Computed values

* cubic TiPtSi [#216], ε_[001] = -0.5%, uniaxial: CHGNet 0.3.0 (machine-learned potential) energy relative to the unstrained cell -0.010 meV/atom, uniaxial stress, positive in tension 0.028 GPa
* monoclinic ordered Zr0.5Ti0.5O2 [#13], +2% (010) biaxial strain: MACE-MPA-0 (machine-learned potential) energy relative to the unstrained cell 6.557 meV/atom, mean in-plane stress, positive in tension 3.919 GPa
* AlN, +1.2% (0001) biaxial strain: PBE+D4 energy relative to the unstrained cell 4.044 meV/atom, mean in-plane stress, positive in tension 5.294 GPa
* hexagonal InTe [#194], +1.5% strain along [11-20], no Poisson relaxation: PBE+D3(BJ) energy relative to the unstrained cell 1.227 meV/atom, uniaxial stress, positive in tension 0.731 GPa